{"formula": "interstitial O in amorphous InGaZnO4 (cooling rate of 3 × 10¹² K/s)", "case": "at a site where it rests at charge 0 as a peroxide ion, with O bonded to Zn at 1.97 Å, Ga at 2.11 Å, In at 2.29 Å, and O bonded to Zn at 2.08 Å, Zn at 2.14 Å", "xc": "HSE06", "remark": "a learned potential made the glass; not checked against measurements, and a related check on crystals missed; a single hole may be bound too weakly; one site in one model; includes a lasting rearrangement of the glass", "effective two-electron correlation energy (U_eff) [eV]": -0.45}
{"formula": "baddeleyite-type hafnium dioxide", "case": "La on the Hf site neighboring a H interstitial, total magnetic moment 1 μB for q = +1 and 0 μB for q = 0, metastable configuration at q = 0", "xc": "DD-r2SCAN + one-dimensional multiphonon theory with HSE06 coupling", "remark": "the host also self-traps holes; from an extrapolated curve; such values missed their lab check badly, and real capture can be far faster", "direct multiphonon-emission cross section for valence-band hole capture at 300 K, q = 0 [cm²]": 4.7e-15}
{"formula": "alpha-quartz SiO2", "sg": "P3221", "case": "interstitial F", "xc": "r2SCAN", "remark": "the spin is unsure; a lower state may be missing; the guest may have taken a host atom's site", "number of unpaired electrons in the +1 charge state": 0.0}
{"formula": "the (21-34) twin boundary in hcp Ru", "xc": "RPBE", "remark": "not checked against measurements", "separation energy [J/m^2]": 4.08}
{"formula": "polar orthorhombic (Pca21) Hf0.5Zr0.5O2 with Ge on 6.25% of the cation sites", "case": "(001) film at -2% biaxial strain, one quasi-random Hf15Zr15Ge2O64 cell, uniform polarization reversal with oxygen crossing the cation planes, through Pbcm", "xc": "LDA", "remark": "the same calculation in r2SCAN+rVV10 missed its lab check; real films switch at far lower fields", "forward intrinsic coercive field (maximum-slope estimate from the switching path) [MV/cm]": 13.5, "intrinsic coercive field from max. dE/dP along the path, backward switching [MV/cm]": 14.0}
{"formula": "reaction Ni(iPr-amd)2* → Ni(CH3CH(CH2)NC(CH3)NCH(CH3)CH3)(iPr-amd)* + H* on Al/Ni-terminated NiAl(110) precovered with 21.9 Ni per nm²", "case": "1.64 nm² cell, iPr-amd: N,N'-diisopropylacetamidinate", "xc": "RPBE//rev-vdW-DF2", "remark": "the barrier may be far too high, as the path may not begin at the reactant's lowest pose; the clean surface was searched harder than the layer; it binds differently on the clean surface", "transition-state energy relative to that on the clean surface, both referenced to the gas phase [eV]": -1.44}
{"formula": "Ag at the Σ9 (221)[1-10] symmetric tilt grain boundary in bcc Mo", "case": "substituting for Mo, 1.12 solute atoms per nm²", "xc": "r2SCAN + Landauer transport", "remark": "this method missed its lab check on pure metals' clean boundaries; may not be converged", "impurity-induced excess boundary resistance (resistance × area) [fΩ m²]": -0.005, "ASR (area-specific resistance) [fΩ m²]": 0.889, "average electron reflection coefficient [%]": 51.5, "area-normalized Landauer conductance [×10¹⁵ S/m²]": 0.5798}
{"formula": "gallium(III) arsenide", "case": "O on the As site neighboring a Ga monovacancy, charge -1, spin 1/2, about Cs symmetry, nucleus: As with 4 Ga at 2.45 to 2.47 Å, 4.16 Å from the atom with the most spin, mean of 2 alike, the lower in isotropic coupling's size of 2 such", "xc": "DD-PBE0 on HSE06 geometries", "local spin population from Voronoi analysis [electrons]": 0.021}
{"formula": "Cu substituting for Si at the Σ5 (210)[001] symmetric tilt grain boundary in diamond-cubic Si", "case": "substituting for Si 0.8 Å from the boundary plane, charge 0, one solute atom per 0.99 nm²", "xc": "r2SCAN", "remark": "not checked against measurements", "E_seg vs. substitutional solute in bulk Si (E_seg < 0: segregation favored) [eV]": -0.78}
{"formula": "amorphous phase of Al2O3", "case": "reaction Al-O + HF → Al-F + H-O of one molecule with one Al-O bond, one representative bond, d(Al–O) = 1.74 Å, forming ∠Al–O–Al = 114° and 116°, attacked Al bound to 4 O, leaving O to 3 Al", "xc": "PBE0-D3(BJ) on r2SCAN+rVV10 geometries", "remark": "the same calculation in r2SCAN+rVV10 missed its lab check on reaction energies; a learned potential made the glass; other bonds change too; the search is unsure in glasses with a metal; the molecule splits at another bond first; the attacked bond doesn't fully break", "E(product) − E(empty glass) − E(free molecule) [eV]": 0.46}
{"formula": "asymmetric 48° grain boundary (0 -1 0)/(3 -2 0) in δ-Ni2Si", "xc": "r2SCAN", "remark": "may depend on the cell's size", "radius of the largest empty sphere, measured to the nearest nucleus [Å]": 2.00}
{"formula": "carbon-doped oxide (SiCOH) with one CH3 for every three Si (amorphous Si30C10O55H30 model)", "case": "one triplet O2 molecule, at the migration bottleneck of one glass model, centred 1.83 Å from the nearest atom before gas insertion, tightest contact 2.46 Å from guest O to host H", "xc": "rev-vdW-DF2 on r2SCAN+rVV10 geometries", "remark": "not checked against measurements; the glass is a bond-switching model; the search can miss sites where the gas takes an electron or reacts", "percolation barrier for permeation through the glass, measured from the free gas [eV]": 0.02, "overall diffusion barrier along the optimal minimum-energy path (MEP) through the glass, referenced to the lowest-energy site [eV]": 0.20}
{"formula": "AlMe2Cl/Ge(100)-(2×1):Cl with one Cl on each dimer atom", "case": "coverage 0.78 per nm², reacted: split into AlCH3Cl2 (with Cl from the surface, on Cl) and CH3 (on Ge), 1 Al-C bond opened", "xc": "ωB97M-V//r2SCAN+rVV10", "remark": "not checked against measurements; counts from the monomer, though the vapour can be largely dimers; other products may be lower", "energy change on reactive adsorption of the gas-phase molecule (negative if exothermic) [eV]": -1.88}
{"formula": "Ir(111) with one Ir atom 2.2 Å below the surface replaced by Rh", "xc": "r2SCAN+rVV10 on rescaled rev-vdW-DF2 geometries", "remark": "the same calculation in rev-vdW-DF2 missed its lab check on pure metals", "formation energy of substitutional Rh on the Ir site (referenced to the elemental solids) [eV]": -0.14, "E_seg (vs. equivalent site 4.4 Å deep, negative when this site is preferred) [eV]": -0.04}
{"formula": "CaF2", "sg": "Fm-3m", "case": "O on F's site next to interstitial H, charge 0, atom: F with 4 Ca at 2.33 to 2.43 Å and 1 O at 2.69 Å, 2.3 Å from the defect", "xc": "r2SCAN ΔSCF", "remark": "such values missed their lab check, which had only other elements", "F 1s BE shift vs. pristine crystal [eV]": -0.18, "initial-state contribution to the F 1s core-level shift relative to the perfect crystal [eV]": -0.11, "ΔEB(F 1s) due to final-state effects (vs. the pristine host) [eV]": -0.07}